Task: estimate the r2SCAN+U result for CeCl₆MgRb in No. 163.
Answer: volume 32.9 Å³/atom

Q: What does DFT (r2SCAN) give for AsFLaRh in No. 129?
A: The elastic constant (C11) is 204 GPa, the elastic constant (C12) is 92.5 GPa, the elastic constant (C13) is 85.7 GPa, the elastic constant (C33) is 157 GPa, the elastic constant (C44) is 72.1 GPa and the elastic constant (C66) is 86.6 GPa.

Q: What does hybrid DFT (HSE06) give for C6H3ClF3NO in P21/c?
A: The calculated band gap is 4.05 eV.

Q: What does DFT (r2SCAN) give for AgAlCaGa₂ in No. 119?
A: The interband ε2 (3 eV) is 15 and the interband ε2 (5 eV) is 5.8.